low-density a-InGaZnO4 (ρ = 4.75 g/cm³), Ga atom (neighbours O at 1.86, 1.86 and 1.89 Å; H at 1.57 Å; nearest metal In at 2.97 Å; 1.57 Å from the defect) at an O vacancy holding one H (charge +1; as H on metal; the missing O was bonded to 2 In and 1 Ga; nearest metals Ga at 1.7 Å, In at 2.1 Å, Zn at 3.3 Å, In at 3.4 Å and In at 3.6 Å) by r²SCAN ΔSCF (remark: not checked against measurements; a learned potential made the glass; includes a lasting rearrangement of the glass; without the cell's charged background, about 0.2 eV higher per unit of positive charge) => XPS chemical shift ΔEb of the Ga 2p level relative to its mean in the defect-free film -0.09 eV
amorphous In-Ga-O with In:Ga = 1:1, Ga atom (neighbours O at 1.90, 1.96, 1.99 and 2.17 Å; H at 1.67 Å; nearest metal Ga at 3.05 Å; 1.67 Å from the defect) at an O vacancy holding one H (charge +1; as H on metal; the missing O was bonded to 1 In and 2 Ga; nearest metals Ga at 1.8 Å, Ga at 2.2 Å, In at 2.5 Å, Ga at 2.8 Å and In at 3.6 Å) by LAK ΔSCF on r²SCAN geometries (remark: not checked against measurements; a learned potential made the glass; without the cell's charged background, about 0.2 eV higher per unit of positive charge) => XPS chemical shift ΔEb of the Ga 2p level relative to its mean in the defect-free film 0.04 eV
amorphous In-Ga-Zn-O (In:Ga:Zn = 1:3:2), Ga atom (with a share of the trapped electrons; neighbours O at 1.89, 1.92 and 1.94 Å; nearest metal Zn at 2.38 Å; 3.25 Å from the defect) at interstitial H (charge -1; as a hydroxyl; nearest metals Zn at 2.4 Å, Zn at 2.5 Å, Ga at 2.5 Å, Zn at 2.8 Å and In at 3.1 Å) by r²SCAN ΔSCF (remark: not checked against measurements; a learned potential made the glass; metals trap two of the electrons, and in HSE06 such forms are almost never as stable as charge +1; includes a lasting rearrangement of the glass; without the cell's charged background, about 0.2 eV higher per unit of positive charge) => XPS chemical shift ΔEb of the Ga 2p level relative to its mean in the defect-free film -0.83 eV
non-crystalline Ga2O3, Ga atom (with a share of the trapped electrons; neighbours O at 1.88, 1.96 and 2.02 Å; nearest metal Ga at 2.51 Å; 1.89 Å from the defect) at an O vacancy (charge 0; the missing O was bonded to 3 Ga; nearest metals Ga at 1.2 Å, Ga at 1.9 Å, Ga at 2.5 Å, Ga at 3.3 Å and Ga at 3.4 Å) by HSE06 ΔSCF on r²SCAN geometries (remark: not checked against measurements; a learned potential made the glass; includes a lasting rearrangement of the glass) => XPS chemical shift ΔEb of the Ga 2p level relative to its mean in the defect-free film 0.13 eV
amorphous In-Ga-Zn-O (In:Ga:Zn = 1:1:2), Ga atom (with a share of the trapped electrons; neighbours O at 1.86, 1.92 and 1.95 Å; nearest metal Zn at 2.41 Å; 3.28 Å from the defect) at interstitial H (charge -1; as a hydroxyl; nearest metals Zn at 2.3 Å, Zn at 2.3 Å, Ga at 2.5 Å, Ga at 2.8 Å and In at 3.0 Å) by LAK ΔSCF on r²SCAN geometries (remark: not checked against measurements; a learned potential made the glass; metals trap two of the electrons, and in HSE06 such forms are almost never as stable as charge +1; without the cell's charged background, about 0.2 eV higher per unit of positive charge) => XPS chemical shift ΔEb of the Ga 2p level relative to its mean in the defect-free film -0.56 eV
amorphous In-Ga-O with In:Ga = 1:5, Ga atom (neighbours O at 1.79, 1.88 and 2.00 Å; H at 1.53 Å; nearest metal Ga at 3.01 Å; 1.53 Å from the defect) at an O vacancy holding one H (charge +1; as H on metal; the missing O was bonded to 3 Ga; nearest metals Ga at 2.0 Å, Ga at 2.2 Å, Ga at 2.7 Å, Ga at 3.0 Å and Ga at 3.3 Å) by HSE06 ΔSCF on r²SCAN geometries (remark: not checked against measurements; a learned potential made the glass; includes a lasting rearrangement of the glass; without the cell's charged background, about 0.2 eV higher per unit of positive charge) => XPS chemical shift ΔEb of the Ga 2p level relative to its mean in the defect-free film -0.33 eV
amorphous Al2O3 on amorphous InGa3Zn2O8, Ga atom (bonded to 5 O at 1.88 to 1.96 Å; 5.2 Å into the amorphous InGa3Zn2O8 from the interface) in a stack by HSE06 ΔSCF (remark: atoms' shifts narrowly missed their lab check; one small model of the interface) => Ga 2p core-electron binding energy shift (ΔCEBE), with the a-InGa3Zn2O8 interior average set to zero -0.15 eV
GaN, pair made of P incorporated on the N sublattice and a N interstitial (P_N–N_i), charge -1, atom: Ga with 3 N at 1.93 to 1.96 Å and 1 P at 2.14 Å, 2.1 Å from the defect by HSE06 ΔSCF on r²SCAN geometries (remark: such values missed their lab check, which had only other elements) => Ga 2p binding energy shift with respect to the pristine bulk -0.76 eV